Simulation summary

formula	space group	system	functional	mean transverse strain [%]
Cs2AgAuCl6	I4/mmm	+2.4% uniaxial strain along [001]	DFT-PBEsol	-0.262
TiVMo₂O₆	R3, No. 146	-1% [0001] uniaxial strain	DFT-r2SCAN	0.461